formula & space group & system & theory & result \\
\hline
cubic Sr$_{2}$Sn & Fm$\bar{3}$m & - & hybrid DFT (HSE06) & theoretical minimum direct band gap 0.916 eV \\
trigonal InAlMo$_{2}$O$_{8}$ & P$\bar{3}$m1 & (0001) biaxial strain, ε = +0.5% & DFT (r2SCAN) & relative change in the (0001) interplanar spacing -0.528 % \\